First-principles data

bare (111)-oriented silver surface, ordered monolayer of the phosphonic acid C10H6F17O3P (R-PO(OH)2 → RPO3* + H2, R = 1H,1H,2H,2H-perfluorodecyl), 2.32 molecules per nm², 1 per cell
functional: rev-vdW-DF2
remark: this kind of calculation missed its lab check
monolayer thickness (top atom of the uncoated surface to top atom of the molecules, excluding H): 11.4 Å

hydroxylated α-cristobalite SiO₂(101) (single silanols, 4.9 OH/nm²), C atom (in C2H7NOSb; bonded to 3 H and N; C-N 1.46 Å) of the adsorbed product of the step O-Sb(NMe2)2* + H2O → O-Sb(NMe2)(OH)* + HNMe2 (earlier: Sb(NMe2)3 binds at O-H and loses NMe2 as HNMe2), coverage 0.61 per nm²
functional: r2SCAN ΔSCF on r2SCAN+rVV10 geometries
remark: not checked against measurements; the product may have lower forms; less sure, as electrons probably drifted into a level that the hole pulls down
core-level C 1s binding-energy shift (relative to C bonded to 3 H and N in gaseous Sb(NMe2)3): 0.53 eV
final-state (screening) part of the C 1s shift (relative to C bonded to 3 H and N in gaseous Sb(NMe2)3): -0.47 eV

amorphous TeO₂ network, reaction Te-O + NH3 → Te-NH2 + H-O of one molecule with one Te-O bond, at one 2.12 Å bond picked for a low product, with the attacked Te bonded to 4 O, and the leaving O to 2 Te at an angle of 141° to the bond
functional: PBE0-D3(BJ) on r2SCAN+rVV10 geometries
remark: a learned potential made the glass
calculated Γ-point band gap of the cell before the molecule is introduced: 4.68 eV
calculated E_g (supercell, Γ, pre-reaction complex): 4.44 eV
calculated supercell band gap at Γ in the product state: 4.60 eV

β-Ga2O3 [C2/m], C on O's site next to interstitial Li, charge 0, spin 1/2, on the O site with 4 Ga at a mean 2.01 Å, about C1 symmetry
functional: PBEsol on HSE06 geometries
remark: this charge is never the stable one
total spin population on the C atoms: 0.62 electrons
total spin population on the Ga atoms: 0.11 electrons
total spin population on the Li atoms: 0.00 electrons
total spin population on the O atoms: 0.27 electrons

Ge-O bond breaking by acid hydrolysis (H₃O⁺, aqueous) in the Ge(OH)₃-OGe(OH)₃ cluster model of GeO₂, 2 further explicit waters, etchant at 1 mol/L, an alternative to the lowest path found, associative path
functional: ωB97M-V/SMD//B3LYP-D4
remark: this method missed its lab check; probably too high, as the hydronium must stay beside the bond
Gibbs energy of activation at 25 °C taken as the largest increase from the reactants or any preceding minimum: 51.7 kJ mol⁻¹

bare W(110), ordered monolayer of the phosphonic acid C6H2F5O3P (R-PO(OH)2 → RPO3H* + ½ H2, R = pentafluorophenyl), 3.54 molecules per nm², 2 per cell
functional: rev-vdW-DF2
remark: this kind of calculation missed its lab check; such changes were mostly too negative
ΔWF upon coating: -1.17 eV

Re_Ru substitutional defect in amorphous Ru₇₂B₂₈, mean over sites
functional: r2SCAN
remark: not checked against measurements; a learned potential made the glass
site-substitution energy against elemental bulk Re and Ru: -0.13 eV

gas-phase abstraction Co(Me-amd)2 + H → Co(CH3NC(CH3)NCH2)(Me-amd) + H2, Me-amd: N,N'-dimethylacetamidinate
functional: transition-state theory with Eckart tunneling on r2SCAN-D4//ωB97X-D3(BJ)
remark: not checked against measurements; spin-contaminated; part of the path wasn't followed, so the barrier may be higher; overstated, as the saddle lies below the reactants
log10 of the high-pressure-limit rate constant (cm³ molecule⁻¹ s⁻¹) at 100 °C: -8.7
log10 of the high-pressure-limit rate constant (cm³ molecule⁻¹ s⁻¹) at 200 °C: -8.6
log10 of the high-pressure-limit rate constant (cm³ molecule⁻¹ s⁻¹) at 300 °C: -8.6
log10 of the high-pressure-limit rate constant (cm³ molecule⁻¹ s⁻¹) at 400 °C: -8.5

cobalt diffusion along the coincidence-site-lattice interface between copper (111) and titanium-terminated TiN(111), matched at 4:3 surface cells, rotated by 30°, TiN strained by -2.4% and -2.4%
functional: PBEsol
remark: the same calculation in r2SCAN missed its lab check; an idealized interface
energy change on segregation from the lowest-energy site in bulk Cu (negative if energetically favourable): -0.44 eV

gaseous Mo(CO)5(PMe3), name: pentacarbonyl(trimethylphosphine)molybdenum
functional: G0W0@ωB97X-D3(BJ)//ωB97X-D3(BJ)
remark: not checked against measurements
binding energy of occupied level 19, counted from the highest, with levels of like energy grouped: 23.0 eV
binding energy of occupied level 20, counted from the highest, with levels of like energy grouped: 24.9 eV
binding energy of occupied level 21, counted from the highest, with levels of like energy grouped: 34.1 eV

aqueous [TaO(C₂H₄NO₂)(OH)₃]⁻ ion, distorted octahedral, singlet, ligand bound by 1 O on N and 1 carbonyl O, protonated at amide N; ligand, in any protonation state: acetohydroxamate
functional: ωB97M-V/SMD//B3LYP-D4 with no outer waters
Wiberg bond order from Ta to the ligand's O on N: 0.52
Wiberg index for Ta bonding to the carbonyl O of the ligand: 0.27
tantalum–oxo Wiberg bond order (WBO): 1.61
minimum tantalum–hydroxide Wiberg bond index: 0.70
largest Ta–hydroxide Wiberg bond order: 0.74

gaseous SiOF, name: fluorooxosilicon
functional: binary-encounter-Bethe (BEB) theory on G0W0 levels//ωB97X-D3(BJ)
remark: not checked against measurements
total ionization cross section at an incident electron energy of 12 eV: 0.0425 Å²
total ionization cross section at an incident electron energy of 15 eV: 0.515 Å²
total ionization cross section at an incident electron energy of 20 eV: 1.55 Å²
total ionization cross section at an incident electron energy of 30 eV: 3.26 Å²
total ionization cross section at an incident electron energy of 50 eV: 4.88 Å²
total ionization cross section at an incident electron energy of 70 eV: 5.41 Å²

pseudomorphic Si0.5Ge0.5 on Si(001), Ge atom (bonded to 3 Si at 2.40 to 2.69 Å and 1 Ge at 2.45 Å; 3.5 Å from the defect's centre; 4.7 Å into the Si0.5Ge0.5 from the interface) at a Ge vacancy (charge -2; 2.1 Å into the Si0.5Ge0.5 from the interface) in a stack
functional: HSE06 ΔSCF
remark: atoms' shifts narrowly missed their lab check; one small model of the interface
ΔE_B(Ge 2p) with respect to the mean E_B inside the Si₀.₅Ge₀.₅ without the defect: -0.90 eV

H₂O₂-mediated oxidation of the silicon model compound Si(SiH₃)₂(OH)–H at the Si–H bond in aqueous solution, 3 further explicit waters, etchant at 1 mol/L, multistep oxidation
functional: LC-ωPBE-D3(BJ)/SMD//B3LYP-D4
remark: this method missed its lab check
log10 of the reaction rate per bond in 1/s from the Eyring equation at 25 °C with 1 M etchant: -12.7

amorphous InGaO_x (In/Ga = 1/2), O atom (bonded to 1 In and 2 Ga; 2.57 Å from the defect) at interstitial H (charge -1; as H on metal; nearest metals In at 1.8 Å, In at 2.0 Å, Ga at 2.7 Å, Ga at 2.9 Å and Ga at 3.0 Å)
functional: HSE06 on r2SCAN geometries
remark: such values missed their lab check; a learned potential made the glass; usually not the lowest form at this charge; the sign means little, as η is near 1
¹⁷O C_Q: -5.46 MHz

aqueous Si–Si bond cleavage in SiF₃-SiH₃ (a cluster model of silicon) by H2O with the assistance of H₃PO₄, 3 further explicit waters, etchant at 1 mol/L, associative path
functional: ωB97M-V/SMD//B3LYP-D4
remark: this method missed its lab check
Gibbs energy of activation at 25 °C taken as the largest increase from the reactants or any preceding minimum: 118.5 kJ mol⁻¹
log10 of the reaction rate per bond in 1/s from the Eyring equation at 25 °C with 1 M etchant: -8.0
log_10 of the per-bond second-order Eyring rate constant (M⁻¹ s⁻¹) at 25 °C in the dilute limit: -8.0